Compound, Symmetry, Case, Theory, Remark, Result
low-density amorphous InGaZnO₄ (5.24 g/cm³), -, "O atom (bonded to 1 In and 2 Ga; 3.46 Å from the defect) at interstitial H (charge +1; as a hydroxyl; nearest metals Ga at 2.5 Å, Zn at 2.7 Å, In at 2.9 Å, Ga at 3.0 Å and In at 3.0 Å)", r2SCAN, such values missed their lab check; a learned potential made the glass, ¹⁷O QCC (C_Q) 5.67 MHz; asymmetry parameter η of the electric field gradient tensor 0.23
"SiO₂(101) (α-cristobalite, single SiOH: 4.9 nm⁻²)", -, "surface O atom (bonded to H and Si, and to Zr of the adsorbate; 0.3 Å below the adsorbate-free surface's top heavy atom) beside intact adsorbed ZrCl4, surface coverage 0.61 nm⁻²", r2SCAN ΔSCF on r2SCAN+rVV10 geometries, "its lab check passed, but had no case like this", "O 1s core-level binding energy (CLBE, from the surface's pre-adsorption vacuum level, aligned to one measured peak) 538.91 eV; O 1s binding energy shift relative to the substrate peak 0.94 eV; initial-state component of the O 1s binding energy shift with respect to the substrate line 0.89 eV; final-state (screening) contribution to the O 1s binding energy shift from the substrate line 0.05 eV"
single Rh atom adsorbed on TiN(111) with a complete O overlayer at the bulk-continuation N sites, -, -, r2SCAN+rVV10, an idealized termination, "adatom–O bond length (shortest) at the lowest-barrier diffusion transition state 2.11 angstrom; height h at the TS of the most favorable hop, above the top atom of the clean surface 1.40 angstrom; net Bader charge at the saddle point of the lowest-energy hopping path 0.51 e; magnitude of the adatom's Hirshfeld magnetic moment (spin only) at the easiest hop's transition state 1.06 μB"
bare Cu(111), -, "reaction Ru(dmbd)(CO)3 → Ru(CO)3* + dmbd* (Ru(dmbd)(CO)3 = tricarbonyl(2,3-dimethylbutadiene)ruthenium) at a full inhibitor layer of pyridine (bound by pyridine → C5H4N* + ½ H2; 4.7 per nm²), 1.48 nm² cell, gas at 10 Pa", transition-state theory on r2SCAN+rVV10, "not checked against measurements; a surface atom is drawn up, over an unknown barrier; from a constrained structure, not a true saddle; the final products' energy is unknown; with estimated vibrations", "log₁₀ of the net reaction rate per surface site (s⁻¹) at 150 °C, side reactions ignored -42.9; log₁₀ of the net reaction rate per surface site (s⁻¹) at 250 °C, side reactions ignored -35.4; log₁₀ of the net reaction rate per surface site (s⁻¹) at 350 °C, side reactions ignored -30.2"
extra Ru atom in borophosphosilicate glass with 3 B and 2 P per 14 Si, -, "total cell charge 0, mean over cells of the lowest-energy site", PBEsol on r2SCAN geometries, not checked against measurements; the glass is a bond-switching model, heat of solution relative to bulk Ru 4.88 eV; dissolution energy with respect to a free Ru atom -2.89 eV
"hydroxylated monoclinic ZrO2(-111), with 2.3 terminal OH, 2.3 bridging OH and 2.3 H2O per nm²", -, "band of the free O-H stretch of hydrogen-bonded OH2 bonded to Zr (3 modes per cell), 1.3 nm² cell", r2SCAN+rVV10, such values missed their lab check in r2SCAN+rVV10, mean harmonic wavenumber weighted by IR intensity 3719 cm-1; harmonic wavenumber with deuterium substituted for hydrogen 2706 cm-1
gaseous GaMe2(CH2Ph)⁻, -, "doublet, anion of: (benzyl)dimethylgallium", ωB97X-D3(BJ), -, zero-point energy correction 5.125 eV
cubic boron monoarsenide, "F-43m, no. 216", "Sb_B defect, charge 0, atom: Sb with 4 As at 2.51 to 2.66 Å, part of the defect", HSE06 ΔSCF on r2SCAN geometries, "such values missed their lab check, which had only other elements", Sb 3d BE shift referenced to the antimony-on-boron defect with charge +2 -1.90 eV
reaction Al(Me-amd)* → Al* + Me-amd* on Al-terminated RuAl(100), -, "Me-amd: N,N'-dimethylacetamidinate", optB88-vdW//rev-vdW-DF2, this method puts whole depositions too far uphill, reaction energy at infinite separation of the adsorbed species -0.07 eV
HCOO adsorbed on Ru(0001) precovered with 1.9 (Cp) per nm², -, 1.59 nm² cell, rev-vdW-DF2, this method missed its lab check on clean surfaces; the clean surface's cell may differ in width, ΔΔE_ads vs. clean surface (positive = weaker binding) -0.24 eV
diamond cubic elemental silicon, -, "O_Si defect, charge +1, C2v symmetry, local vibrational mode: the 2nd highest of 2", RPBE at r2SCAN's lattice, -, "harmonic mode frequency ω (64-site supercell, Brillouin zone sampled at one point) 527 cm-1"
reaction SiH₂(SH)⁺(g) → SiH₂(g) + SH⁺(g), -, -, ωB97M-V//ωB97X-D3(BJ), not checked against measurements, D(0 K) 5.94 eV
CH₃OH/Ir(111) adsorption system, -, -, rev-vdW-DF2, -, change in zero-point energy upon adsorption 0.06 eV; net Bader charge of the adsorbate 0.09 e; work function change upon adsorption at one adsorbate per 1.03 nm² -0.88 eV; top harmonic vibrational frequency of the adsorbed species 3523 cm-1
Al(C₂H₅)₂I* → Al(C₂H₅)I* + C₂H₅* on Al-terminated Al₃Ta(110), -, -, rev-vdW-DF2, this method missed its lab check; no saddle was found on the path; the top lies below the separated reactants or products, peak energy of the proposed reaction pathway with respect to the adsorbed reactant 0.03 eV; energy of the highest point on the proposed path relative to the gas-phase reactant -1.76 eV
pristine anatase TiO₂(101), -, "ordered monolayer of the phosphonic acid C18H39O3P (R-PO(OH)2 → RPO3H* + H*, R = octadecyl, H* on a surface anion)", optB88-vdW on rev-vdW-DF2 geometries, "not checked against measurements; a small difference, which magnifies errors", "incremental reaction energy per added molecule (2.58 → 3.45 nm⁻², negative if exothermic) -4.1 eV"
zinc blende AlN with Mg on 12.5% of the cation sites and Ti on 12.5% of the cation sites, -, "stress-free, one quasi-random Al36Mg6Ti6N48 cell", HSE06 on r2SCAN+rVV10 geometries, this method missed its lab check, theoretical bandgap energy (counting any defect levels) 3.02 eV
α-Si3N4, P31c, "Re on Si's site, on the 6c site with 4 N neighbours at a mean 1.74 Å", HSE06, -, "shortest Re–N bond length, q = -5 2.05 angstrom; Δr(Re) from the lattice site, q = -5 0.68 angstrom"
gas-phase abstraction Si(CH3)3(N(CH3)2) + OH → Si(CH2)(CH3)2(N(CH3)2) + H2O, -, -, r2SCAN-D4//ωB97X-D3(BJ), -, ΔH of reaction at 298 K -75.1 kJ/mol
tetragonal P42/nmc ZrO₂ with Er substituting 6.25% of the cation sites and charge-compensating vacancies on 1.56% of the O sites, -, "-2% biaxial strain relative to the polar phase's (001) plane, lowest-energy orientation for this phase, one Zr₃₀Er₂O₆₃ SQS cell", r2SCAN+rVV10, -, average Born effective charge of Er 4.00 e; average Born effective charge of Zr 5.44 e; average Born effective charge of O -2.72 e
zinc-blende GeSi, F-43m, Pt on Ge's site, HSE06, "unreliable, as a larger cell changes the relaxation energy greatly", average phonon energy ⟨ħω⟩ for hole trapping at a defect of charge -1 34 meV
Σ5 (430)/(100)[001] asymmetric tilt grain boundary in fluorite NiSi2, -, -, r2SCAN + Landauer transport, this method missed its lab check on pure metals' clean boundaries; may not be converged, Sharvin-corrected specific resistance 3.27 fΩ m²; average reflection probability R for electrons incident from the (430) grain 64.1 %; average reflection probability R for electrons incident from the (100) grain 62.1 %; Landauer G/A 0.1931 ×10¹⁵ S/m²
As_Si defect 4.2 Å beneath the Si-terminated MnP-type RhSi(011) surface, -, lattice parameters b < a < c, r2SCAN+rVV10 on rescaled rev-vdW-DF2 geometries, the same calculation in rev-vdW-DF2 missed its lab check on pure metals, "reaction energy of As-for-Si substitution by AsH₃ gas, with 3/2 H₂(g) and solid Si as by-products 0.08 eV"
alpha-aluminum(III) oxide, "R-3c, no. 167", "Os_Al defect, total magnetization (μB): 1 for q = -2, 0 for q = -3", HISS, one charge is never the lowest (negative U), generalised configuration coordinate offset ΔQ between the -2 and -3 charge states 7.03 amu^½ Å; largest single-atom relaxation between charge states -2 and -3 0.79 angstrom
baddeleyite-type hafnium(IV) oxide, -, "(In_Hf + V_O) complex, O site surrounded by 3 Hf atoms averaging 2.08 Å away, m_tot(q = +2) = 1 μB, m_tot(q = +1) = 0 μB", HISS, the host also self-traps holes; such values missed their lab check, "E_opt (vertical), hole photoionization to the valence band from charge +2 2.25 eV"